Calculated properties

Within ωB97M-V//r2SCAN+rVV10, a neutral Sb atom on N's site in GaN(10-10) clean surface (1.32 nm² simulation cell) (remark: r2SCAN+rVV10 missed its lab check; includes a rearrangement of the surface) is found to have an E_seg(6→3), negative = favourable of -0.62 eV.